First-principles data

r²SCAN run on Ga2Sc6CO [#225] finished: shear modulus = 86.5 GPa, Young's modulus = 205 GPa, Poisson ratio = 0.19, density = 4.26 g/cm³, hydrostatic bulk modulus = 109 GPa, universal anisotropy index = 0.03
r²SCAN run on SnIr2RhMg2Y3 [#38], 119Sn Mössbauer parameters finished: isomer shift against CaSnO3 or SnO2 (Sn) = 1.66 mm/s, quadrupole splitting (Sn) = -0.21 mm/s, field gradient Vzz (Sn) = 2.19 ×10²¹ V/m², field gradient's asymmetry (Sn) = 0.93
r²SCAN run on LaCu2 intermetallic [#191] finished: formation energy = -0.20 eV/atom
r²SCAN run on yttrium scandium zirconium arsenide (YScZr2As4) [#10] finished: permittivity at 633 nm (ε1) = 6.7, permittivity at 633 nm (ε2) = 8.9
r²SCAN run on CuPF7 [#74] finished: bulk over shear modulus = 1.63, longitudinal sound speed = 3.36 km/s, transverse sound speed = 1.96 km/s, mean sound speed = 2.17 km/s, Debye temperature = 275 K, minimum lattice thermal conductivity = 0.73 W/(m K)
r²SCAN run on Rb2LaSmO4 [P2/m] finished: nearest neighbours (Sm–O) = 2.38 Å, nearest neighbours (La–O) = 2.45 Å, nearest neighbours (Rb–O) = 2.94 Å
r²SCAN run on niobium oxide (Nb2O5) [#19] finished: mean Bader charge (Nb) = 2.86 e, mean Bader charge (O) = -1.14 e
r2SCAN+rVV10 run on Cs2RbCa2Cl7 [I4/mmm] finished: electrons per atom (filled shells, Cs 5p) = 6.0, band centre from the valence band top (filled shells, Cs 5p) = -5.93 eV, electrons per atom (filled shells, Rb 4p) = 6.0, band centre from the valence band top (filled shells, Rb 4p) = -8.68 eV, electrons per atom (filled shells, Cl 3p) = 5.8, band centre from the valence band top (filled shells, Cl 3p) = -0.91 eV
r2SCAN shifted to the HSE06 gap run on BiCd2SbO6 [R3] finished: refractive index at 589 nm (across c) = 2.29, refractive index at 589 nm (along c) = 2.24
r²SCAN run on RuAsO4 [#109] finished: wavelength (dip in reflectance) = 480 nm, reflectance (dip in reflectance) = 21 %
r2SCAN+rVV10 run on La5C2I9 [P-1] finished: electrons per atom (filled shells, La 5d) = 1.8, electrons per atom (filled shells, La 4f) = 0.2, band centre from the valence band top (filled shells, La 4f) = -1.93 eV, electrons per atom (filled shells, C 2p) = 3.0, band centre from the valence band top (filled shells, C 2p) = -2.60 eV, electrons per atom (filled shells, I 5p) = 5.3
r²SCAN run on Y2Pt2Ga intermetallic [#15] finished: interband ε2 (3 eV) = 8.4, interband ε2 (5 eV) = 8.3
r²SCAN run on Hf3NiPd3As4 [Pm] finished: formation energy = -0.82 eV/atom
r²SCAN run on FeAg2GeS4 [#82] finished: bulk over shear modulus = 3.56, longitudinal sound speed = 4.42 km/s, transverse sound speed = 2.00 km/s, mean sound speed = 2.25 km/s, Debye temperature = 241 K, minimum lattice thermal conductivity = 0.61 W/(m K)
r²SCAN run on Sr4Pd4Al intermetallic [#86] finished: absorption of a small sphere in water (400 to 700 nm) = 35 μm²/μm³, absorption of a small sphere in water (700 to 1350 nm) = 7.2 μm²/μm³
r²SCAN run on tin phosphide (Sn2P) [#63] finished: bulk modulus = 57 GPa